Simulation summary

Compound	Functional	Remark	Rate per path of exchange with a surface atom (25 °C) [s⁻¹]	Rate per path of exchange with a surface atom (100 °C) [s⁻¹]	Rate per path of exchange with a surface atom (250 °C) [s⁻¹]	Rate per path of exchange with a surface atom (400 °C) [s⁻¹]
Ni_1 on Mo(211)	transition-state theory on PBEsol with r²SCAN+rVV10's prefactor	the same calculation in r2SCAN+rVV10 missed its lab check on barriers; the prefactor is assumed, and may be tenfold off	2.3e-14	4.2e-09	0.0041	8.7
a single Ru adatom on Cu(111) with Cr in a quarter of its top layer	transition-state theory on RPBE with PBEsol's prefactor	not checked against measurements; the program warned about an electronic state; functionals disagree on its spin; the added element's arrangement is assumed; the prefactor is assumed, and may be tenfold off	5.3e-07	0.0028	48	11000
Si_1 on Rh(110)	transition-state theory on PBEsol	the same calculation in r2SCAN+rVV10 missed its lab check on barriers; the prefactor is assumed, and may be tenfold off	11	2200	920000	2.6e+07
a single Sn adatom on Ta(100)	transition-state theory on r²SCAN+rVV10	this method missed its lab check on barriers; the prefactor is assumed, and may be tenfold off	2.7e-26	1.2e-18	6.7e-10	4.7e-05
a single Mn adatom on Au(111) under 1.5% of biaxial tension	transition-state theory on r²SCAN+rVV10	not checked against measurements; the prefactor is assumed, and may be tenfold off	8200	420000	3.8e+07	4.6e+08
Ag_1 on Al(110)	transition-state theory on RPBE with r²SCAN+rVV10's prefactor	the same calculation in r2SCAN+rVV10 missed its lab check on barriers; the prefactor is assumed, and may be tenfold off	1.6e+06	2.8e+07	7.2e+08	4.4e+09
Nb_1 on Ir(100)	transition-state theory on r²SCAN+rVV10	this method missed its lab check on barriers; the prefactor is assumed, and may be tenfold off	2.3e-10	6.2e-06	0.71	450
Ir_1 on Nb(100)	transition-state theory on r²SCAN+rVV10	this method missed its lab check on barriers; the prefactor is assumed, and may be tenfold off	4.3e-13	4e-08	0.019	26
one W adatom on the Pt(111) surface biaxially compressed by 1.5%	transition-state theory on r²SCAN+rVV10	not checked against measurements; the program warned about an electronic state; the prefactor is assumed, and may be tenfold off	0.0040	4.2	12000	960000
isolated Co adatom on Ru(0001) whose top layer contains Ge at a fraction of 1/4	transition-state theory on PBEsol	not checked against measurements; the added element's arrangement is assumed; the prefactor is assumed, and may be tenfold off	27	4600	1.6e+06	4.1e+07
Hf_1 on Pd(100)	transition-state theory on RPBE with PBEsol's prefactor	the same calculation in r2SCAN+rVV10 missed its lab check on barriers; the program warned about an electronic state; the slab's magnetism may be an artefact; the prefactor is assumed, and may be tenfold off	1.2e+06	2.3e+07	6.2e+08	3.9e+09